Formula, Symmetry, Functional, E_f [eV per atom]
Pd7Al8, Pm-3m, r2SCAN meta-GGA, -0.83